Calculated properties

Ca4MgGa3 (P4/mmm), Ge substituting for Ga (site 1 of 3), 1 in 12
functional: DFT (PBEsol)
ΔE_sub: -0.3 eV

HfInCuO4 (Pmc21), lanthanum-for-hafnium substitution, sublattice concentration 1/4
functional: hybrid DFT (HSE06)
density of states within about 0.4 eV of the Fermi energy: 0.110 states/eV per atom

Ga2CuPt4La (R-3m), silicon-for-gallium substitution, sublattice concentration 1/8
functional: PET-MAD-S 1.6 (machine-learned potential)
ΔE_sub: -0.1 eV

In2GeSTe2 (P3m1), neutral tellurium vacancy (next to 6 In), periodic cell with 24 atoms
functional: DFT (PBEsol)
density of states within about 0.4 eV of the Fermi energy: 0.353 states/eV per atom

GaInCu2O4 (P-3m1), neutral oxygen vacancy (next to 1 Cu and 3 Ga), 32-atom supercell, referenced to the pure elements
functional: DFT (r2SCAN)
energy of formation: 4.9 eV

KAuS3 (C2/c), neutral K vacancy, 30-atom cell
functional: DFT (r2SCAN)
average nearest-neighbor outward relaxation at the defect site: -0.264 Å
largest host-atom relaxation distance: 0.784 Å

ordered MgSe0.8Te0.2 (I-4m2)
functional: WC
remark: doubtful: it includes the strain energy of another functional's geometry
E_f: -1.2 eV/atom

paramelaconite (Cu4O3), phosphorus-for-oxygen substitution (site 1 of 2), sublattice concentration 1/12
functional: SevenNet-0 (machine-learned potential)
ΔE_sub: 2.6 eV

ZnCoMn2 (P4mm), (110) surface, 8.0 Å thick
functional: HISS
net magnetization: 2.4 Bohr magnetons per atom

Hf2ZrTiSe8 (P2/m), sheet, 2 layers
functional: DFT (r2SCAN)
electron affinity: 5.3 eV

Mo3Rb2As3 (P-6m2), neutral rubidium vacancy (site 1 of 2), 32-atom supercell, referenced to the pure elements
functional: hybrid DFT (HSE06)
remark: doubtful: it includes the strain energy of another functional's geometry
energy of formation: 1.6 eV

4H-germanium (P63/mmc), substitutional tungsten (site 2 of 2), sublattice concentration 1/32
functional: DFT (PBEsol)
calculated E_LUMO − E_HOMO: 0.000 eV

zircon-type CrEuO4, (100) surface, 7.3 Å thick
functional: DFT (PBEsol)
specific surface energy: 0.4 J/m^2

ordered Si0.25Ge0.75O2 (Cc)
functional: SevenNet-l3i5+D3(BJ) (machine-learned potential)
E_f: -1.9 eV/atom

AgVTiZr3 (I4/mmm)
functional: DFT (PBEsol)
remark: doubtful: the cell and its end members may not have kept one structure
mixing energy relative to Zr3Ti2Ag and Zr3V2Ag in the P4/mmm structure: 15.96 meV per atom

IrPTe (P21/c)
functional: SevenNet-l3i5 (machine-learned potential)
E_f: -0.5 eV/atom

Ge2SbPTe6 (Pm)
functional: r²SCAN+rVV10
calculated bandgap energy: 0.0 eV

Pt8LaCa3 (P1), neutral platinum vacancy (site 4 of 4), 36-atom supercell, referenced to the pure elements
functional: vdW-DF-cx
remark: doubtful: it includes the strain energy of another functional's geometry
energy of formation: 2.6 eV

Au2Ga2Sn (P63/mmc), (0001) surface, 6.4 Å film
functional: rev-vdW-DF2
calculated bandgap energy: 0.0 eV

Cs4N6BrCl (Cmmm)
functional: DFT (PBEsol)
mixing energy relative to Cs2N3Br and Cs2N3Cl in the P4/mbm structure: 1.496 meV per atom

Hg5CdSe2Te4 (Cm), neutral tellurium on the mercury site (site 3 of 5), 36-atom supercell, referenced to the pure elements
functional: hybrid DFT (HSE06)
remark: doubtful: it includes the strain energy of another functional's geometry
energy of formation: 1.9 eV

Al3Fe2Ru (P4/mmm)
functional: DFT (PBEsol)
volume per atom: 12 A^3/atom

CdMgSSe (Pmc21), bismuth-for-sulfur substitution, sublattice concentration 1/8
functional: r²SCANh
remark: doubtful
calculated largest gap near E_F: 1.113 eV

Cu2BaO4 (I41/a), chlorine-for-oxygen substitution, sublattice concentration 1/16
functional: MS0
net μ_spin per cell: 1 μ_B
maximum spin magnetic moment on a single atom: 0.500 μ_B

FeRb2H4 (I4/mmm)
functional: DFT (r2SCAN)
crystallographic density D_x: 2.608 g/cm3
mean nearest-neighbour (NN) spacing: 2.008 Å
cell parameter a: 6.208 Å
lattice constant c: 7.627 Å
average distance from Rb to its 8 nearest neighbors: 2.962 Å

Cu4Y3Si2 (C2/m)
functional: DFT (LDA)
density of states within about 0.2 eV of the Fermi energy: 0.420 states/eV per atom

SnAu4Sr (F-43m), neutral gold on the tin site, 24-atom supercell, referenced to the pure elements
functional: DFT (PBEsol)
remark: doubtful
energy of formation: 0.2 eV

Ti4GeC2Bi (P-6m2), (11-20) surface, 4.7 Å film
functional: r²SCAN+SOC
remark: doubtful: it includes the strain energy of another functional's geometry
specific surface energy: 1.8 J/m^2

AgNCO (Cmcm), Cu substituting for Ag, 25% Cu
functional: HSE06+D3
cell parameter a: 3.980 Å
b: 10.68 Å
lattice constant c: 5.736 Å
average nearest-neighbor distance at the 2-coordinate dopant site: 1.896 Å
ΔV_atom/V_atom: -4.168 %

Sc3TeSe (P21/m), (010) surface, 7.8 Å film
functional: DFT (r2SCAN)
specific surface energy: 1.0 J/m^2

TiNiLa2O6 (R-3), (11-20) surface, 5.6 Å thick
functional: DFT (r2SCAN)
remark: not the ground state
electron affinity: 3.3 eV

Pd4Cu2TiY (Pmm2)
functional: SevenNet-l3i5 (machine-learned potential)
remark: doubtful: it relaxed to a cell whose proportions differ from the given one's by over 8%
isotropic aggregate V_S: 1.514 km s⁻¹
Debye temperature from elastic constants: 203.0 K